Simulation summary

r2SCAN+D4 gives NaCl-type LiI a TO(Γ) frequency of 134 cm^-1. As measured, it has a zone-centre TO phonon of 144 cm⁻¹ (NaCl structure).